DFT results

Al1 Ga1 Se2 (P6̄m2, #187), -2% biaxial strain in the (0001) plane | rev-vdW-DF2 | onset of strong absorption (10 per μm): 2.732 eV | reflectance at 589 nm: 28.42 % | refractive index at 589 nm: 3.283 | extinction coefficient at 589 nm: 0.048 | refractive index at 193 nm: 1.936 | extinction coefficient at 193 nm: 2.499